Simulation summary

According to MVS, TiCoNiAl (P42/mmc) has a near-Fermi-level density of states (DOS, window half-width ≈ 0.4 eV) of 0.771 states/eV per atom.
According to r2SCAN meta-GGA, PtMnTe (R3m) has a near-Fermi-level density of states (DOS, window half-width ≈ 0.4 eV) of 0.166 states/eV per atom and a maximum atom-resolved spin moment of 4.164 μB.